Calculations on C6H8Cl2O4Pb2 (space group P21/c) with r2SCAN+rVV10 yield an electrons per atom (filled shells, Pb 6s) of 2.0, a band centre from the valence band top (filled shells, Pb 6s) of -5.44 eV, an electrons per atom (filled shells, Pb 6p) of 0.9, a band centre from the valence band top (filled shells, Pb 6p) of -2.96 eV, an electrons per atom (filled shells, H 1s) of 0.7 and a band centre from the valence band top (filled shells, H 1s) of -4.72 eV.
Calculations on FrAsTeO6 (space group P312) with r²SCAN yield a field gradient Vzz (Fr) of -43.6 ×10²¹ V/m², a field gradient's asymmetry (Fr) of 0.00, a field gradient Vzz (As) of 1.00 ×10²¹ V/m², a field gradient's asymmetry (As) of 0.00, a quadrupole coupling size (As) of 7.54 MHz and a highest NQR line (As) of 3.77 MHz.